First-principles data

gaseous tBuBr, name: tert-butyl bromide; ωB97X-D3(BJ); C-H bond distance 1.100 Å; C–C bond distance 1.525 Å; C-Br bond distance 1.973 Å
C on Si's site with added H near the interface of HfO2/SiO2 on Si0.75Ge0.25(001) strained to Si, 3.1 Å into the Si0.75Ge0.25 from interface 1, the upper (001) face of Si0.75Ge0.25 against SiO2; r2SCAN (remark: one site in one model; this method missed its lab check); length of the C-H bond, charge 0 1.119 Å; harmonic C-H stretch wavenumber, charge state 0 2604 cm-1; anharmonic C-H stretch vibration wavenumber, q = 0 2267 cm-1; harmonic C–²H stretching frequency, charge state 0 1912 cm-1; C-D local vibrational mode (LVM) frequency with anharmonic correction, charge state 0 1741 cm-1
near-interfacial C DB (three back bonds to Si) with added H in a stack of SiO2 on (11-20)-face 4H-SiC, 0.9 Å into the 4H-SiC from interface 1; r2SCAN (remark: one site in one model; this method missed its lab check); length of the C-H bond, charge 0 1.097 Å; harmonic C-H stretch wavenumber, charge state 0 3036 cm-1; anharmonic C-H stretch vibration wavenumber, q = 0 2919 cm-1; harmonic C–²H stretching frequency, charge state 0 2229 cm-1; C-D local vibrational mode (LVM) frequency with anharmonic correction, charge state 0 2165 cm-1
gaseous CF3CF=CH2, name: 2,3,3,3-tetrafluoropropene; ωB97X-D3(BJ); C-H bond distance 1.082 Å; shortest C–C bond 1.316 Å; maximum carbon-carbon bond distance 1.511 Å; C-F bond distance 1.339 Å